DFT results

Formula & Space group & Functional & Remark & ΔH_mix relative to LaZn4 (Cmcm) and LaAg4 (Cmcm) [meV/atom] \\
\hline
Ag7 La2 Zn1 & Amm2 & SOGGA & doubtful: the cell and its end members may not have kept one structure & -3.565 \\